* pyrochlore La2Zr2O7(110)/tetragonal CdZnTe2(100) [zincblende (110)] interface: r2SCAN+rVV10 with HSE06 band edges valence offset (film less substrate) -2.48 eV, conduction offset (film less substrate) 1.53 eV
* rhombohedral RbPrSe2(10-14)/rhombohedral RbLaS2(10-14) interface: r2SCAN+rVV10 with HSE06 band edges (remark: 4f levels left out) valence offset (film less substrate) 0.793 eV, conduction offset (film less substrate) -0.120 eV
* scheelite-type HfGeO4(001)/cubic Xe(100) interface: r2SCAN+rVV10 with HSE06 band edges valence offset (film less substrate) -0.843 eV, conduction offset (film less substrate) -1.57 eV
* R-3m KSmS2(0001) on P42/nmc ZrO2(101): r2SCAN+rVV10 with HSE06 band edges (remark: 4f levels left out) valence offset (film less substrate) 5.03 eV, conduction offset (film less substrate) 2.42 eV
* Fd-3m Ge(100) on P63/mmc WSe2(0001): r2SCAN+rVV10 with HSE06 band edges valence offset (film less substrate) 0.823 eV, conduction offset (film less substrate) 0.0787 eV
* cubic AlSb(100)/stannite Cu2CdGeTe4(001) interface: r2SCAN+rVV10 with HSE06 band edges valence offset (film less substrate) 0.488 eV, conduction offset (film less substrate) 1.52 eV
* rock-salt KF(100)/monoclinic Ga2O3(100) interface: r2SCAN+rVV10 with HSE06 band edges valence offset (film less substrate) -1.88 eV, conduction offset (film less substrate) 2.35 eV
* cubic InP(110)/antifluorite K2Te(111) interface, fit 2: r2SCAN+rVV10 with HSE06 band edges valence offset (film less substrate) 0.0491 eV, conduction offset (film less substrate) -1.35 eV
* cubic GaSb(111)A/hexagonal MoS2(0001) interface: r2SCAN+rVV10 with HSE06 band edges valence offset (film less substrate) 0.682 eV, conduction offset (film less substrate) -0.150 eV
* cubic ScPdSb(110)/tetragonal YPO4(100) interface: r2SCAN+rVV10 with HSE06 band edges valence offset (film less substrate) 5.02 eV, conduction offset (film less substrate) -2.45 eV
* cubic Cs2PtCl6(110)/β-PbF2(110) interface, fit 2: r2SCAN+rVV10 with HSE06 band edges valence offset (film less substrate) -0.494 eV, conduction offset (film less substrate) -2.77 eV
* Pm-3m TlBr(110) on F-43m CdS(110): r2SCAN+rVV10 with HSE06 band edges valence offset (film less substrate) -0.159 eV, conduction offset (film less substrate) -0.418 eV